LDA run on FeNiPdPt in P4/mmm, no. 123, 2 + 2 superlattice finished: density of electronic states g(E) within roughly 0.4 eV on either side of the Fermi level = 1.111 states/eV per atom, spin polarisation in the vicinity of the Fermi level = -53.51 %, largest on-site spin moment = 3.062 μ_B
PBE+D3(BJ) run on InGaSeTe, sheet, two layers, turned 180°, Te over In finished: unit-cell parameter a = 4.055 angstrom, average nearest-neighbor distance ⟨dNN⟩ = 2.648 angstrom, distance between the outermost atomic planes = 13.59 angstrom, distance between the centres of the two layers = 8.387 angstrom
PBEsol run on rock-salt BrCs finished: mass per unit volume = 3.789 g/cm^3, average nearest-neighbor distance ⟨dNN⟩ = 3.599 angstrom, unit-cell parameter a = 7.199 angstrom, Br–neighbour distance averaged over the 6 closest atoms = 3.599 angstrom [measured: a = 7.23 Å (β, rock-salt); BrCs (Pm-3m): density = 4.46 g/cm³ (single crystal, 298 K)]
LDA run on SnBiSbS4, sheet (remark: doubtful) finished: valence band maximum below the vacuum level = 6.05 eV
PBE run on CdCs2I6Sn in P4/m, no. 83 finished: electron effective mass m* = 0.36 m₀
PET-OMAD-S+D3(BJ) (machine-learned potential) run on double perovskite Ba2MoO6Zn finished: cell volume per atom = 12.9 Å³ per atom
LDA run on In2Te3, atomically thin sheet, two layers, turned 180°, Te over Te finished: density of electronic states g(E) within roughly 0.2 eV on either side of the Fermi level = 0.473 states/eV per atom
PBEsol run on MoSeTe, atomically thin sheet, two layers, turned 180°, Se over Te (remark: doubtful) finished: valence band maximum below the vacuum level = 4.29 eV
optB88-vdW run on Sb2Se3, atomically thin sheet finished: valence band maximum below the vacuum level = 5.72 eV
PBEsol run on CoOTeZn in P3m1, no. 156 finished: net magnetization = 0.60 μ_B/atom
LDA run on CPb2Si in P-4m2, no. 115 finished: cell volume per atom = 23.0 Å³ per atom
PBE run on ordered Mg0.5Zn0.5S0.25Se0.5Te0.25 in P-421m, no. 113, 2 + 2 superlattice finished: mh* (harmonic average over directions) = 0.421 m₀